Computed values

Crystal, System, Functional, Remark, Specific resistance added to the clean boundary's [fΩ m²], Specific resistance [fΩ m²], Mean electron reflection probability [%], Landauer conductance per area [×10¹⁵ S/m²]
substitutional Ti on the Al site at the Σ7(321)[-111] symmetric tilt grain boundary in CsCl-type NiAl, 3.26 at/nm² of solute, LAK + Landauer transport, the same calculation in r2SCAN missed its lab check on pure metals' clean boundaries; may not be converged, 0.335, 1.13, 54.0, 0.4797
titanium-containing Σ = 3 (111)[1-10] symmetrical tilt (coherent twin) boundary in face-centred cubic Al, "Al-site substitution, solute areal density 7.24 nm⁻²", LAK + Landauer transport, the same calculation in r2SCAN missed its lab check on pure metals' clean boundaries; the solute hardly binds there; the solute's site lies off the boundary plane; may not be converged, 0.719, 0.854, 53.9, 0.6316
H at the grain boundary of a Σ3 (112)[1-10] symmetric tilt bicrystal of fcc Ir, "solute in interstitial positions, 1.38 per nm² of boundary area", PBEsol + Landauer transport, the same calculation in r2SCAN missed its lab check on pure metals' clean boundaries; may not be converged, -0.014, 0.549, 52.5, 0.9560
substitutional Ti on the Al site at the Σ7(321)[-111] symmetric tilt grain boundary in CsCl-type RuAl, 3.0 at/nm² of solute, LAK + Landauer transport, the same calculation in r2SCAN missed its lab check on pure metals' clean boundaries; the solute hardly binds there; the solute's site lies off the boundary plane; may not be converged, 0.42, 1.60, 68.5, 0.4290
Σ3 (112)[1-10] symmetric tilt grain boundary in L1₂ Al3Sc with Ni at the Sc site, 1.22 at/nm² of solute, LAK + Landauer transport, the same calculation in r2SCAN missed its lab check on pure metals' clean boundaries; may not be converged, 0.24, 2.02, 53.1, 0.2631
substitutional Co (on Ti) at the (113) twin interface in Strukturbericht C54 TiSi2, "2.79 solutes/nm², a < b < c setting", PBEsol + Landauer transport, the same calculation in r2SCAN missed its lab check on pure metals' clean boundaries; the solute changed the boundary's structure; may not be converged, 0.24, 1.90, 53.2, 0.2804
Zn at the Σ19 (331)[1-10] symmetric tilt grain boundary in fcc Cu, "Cu-site substitution, solute areal density 3.59 nm⁻²", PBEsol + Landauer transport, the same calculation in r2SCAN missed its lab check on pure metals' clean boundaries; may not be converged, 0.018, 0.270, 23.8, 0.8821
Mn impurity at the bcc Mo Σ9 (221)[1-10] symmetric tilt GB, "Mo-site substitution, solute areal density 3.36 nm⁻²", LDA + Landauer transport, the same calculation in r2SCAN missed its lab check on pure metals' clean boundaries; the functionals differ widely on the added resistance; what a magnetic solute adds depends strongly on the functional; the functionals differ on the solute's moment; may not be converged; its magnetic state is unsure, -0.085, 0.746, 48.3, 0.6478